DFT results

Crystal	Case	Method	Remark	Segregation energy to the free surface, referenced to a substitutional solute in bulk Mo, most favourable site on either fracture surface (negative favours segregation) [eV]
Re at the Σ17 (530)[001] symmetric tilt boundary in bcc Mo	one solute atom per 0.87 nm²	r²SCAN	not checked against measurements	-0.04